Simulation summary

- Ir-site La in amorphous Ir45Ta55, averaged over sites: DFT-r2SCAN (remark: a learned potential made the glass) QTAIM charge of La 0.87 e, La Bader volume 18.2 Å^3, magnetic moment per La atom 0 μ_B, distance between La and the closest atom 2.69 Å